Computed values

With GW (G0W0@r2SCAN), we obtain for Ag2SnSeSTe (Cc, monoclinic) a calculated bandgap energy of 0.72 eV. With PET-OMat-S (machine-learned potential), we obtain for CdMgSSe (P3m1, trigonal) (remark: without LO-TO splitting) a highest phonon wavenumber at q = 0 (without LO–TO splitting) of 353 1/cm. Calculations on SrLaO4 (Cm, monoclinic) (+1.5% biaxial strain in the (100) plane) with HSE06 hybrid DFT yield a minimum optical phonon frequency ω_min at the Γ point (imaginary modes negative) of -241.3 1/cm. Calculations on ScHfZnCd (P4mm, tetragonal) with PET-OMat-S (machine-learned potential) yield a minimum optical phonon frequency ω_min at the Γ point (imaginary modes negative) of 100.8 1/cm. With r2SCAN meta-GGA, we obtain for InGaNSb (Pm, monoclinic) (on the lattice of InGaNAs) a calculated bandgap energy of 0.00 eV. With GAM, we obtain for Sr2NiCuP2 (Amm2, orthorhombic) (remark: doubtful) an electronic density of states near the Fermi level (within about 0.4 eV) of 0.418 states/eV per atom. With PET-OMat-S (machine-learned potential), we obtain for MoGa2Al (I4/mmm, tetragonal) a formation energy from the elements of -0.11 eV per atom. With r2SCAN meta-GGA, we obtain for MgZrIrAl (F-43m, cubic) a mass per unit volume of 8.403 g cm⁻³, a mean nearest-neighbour distance of 2.780 Å, an a-axis lattice constant of 6.420 Å and an average Al-site bond length (8 nearest neighbors) of 2.780 Å.